First-principles data

Task: estimate the r2SCAN+rVV10 result for AgCdAlTe$_3$ (Cm) (T = 300 K).
Answer: 50% quantile of the κ$_L$-weighted phonon frequency distribution for a 100 nm grain size 34 cm⁻¹ and 90% quantile of the κ$_L$-weighted phonon frequency distribution for a 100 nm grain size 99 cm⁻¹

Task: estimate the r2SCAN + SOC result for marcasite-type osmium ditelluride (remark: The undoped crystal's own electrons and holes change the coefficient by 10 μV/K or more up to 10¹⁹ per cm³ at 900 K, and the second set's often at heavier doping and lower temperature too. Those values hang on the gap, and on giving electrons and holes the same relaxation time. r2SCAN usually makes a gap too narrow. HSE06 gives these bands a gap of 1.07 eV).
Answer: undoped electrical conductivity over relaxation time at 600 K 0.0053 ×10¹⁸ per Ω m s and undoped electrical conductivity over relaxation time at 900 K 0.11 ×10¹⁸ per Ω m s